monoclinic NbMn₂Te₆ in C2/m, +1.6% biaxial strain in the (010) plane | rVV10 | a 15.29 Å | unit-cell parameter b 3.755 Å | unit-cell edge length c 9.104 Å | calculated density 6.532 g/cc | ⟨dNN⟩ 2.691 Å | smallest first-neighbour distance of manganese 2.659 Å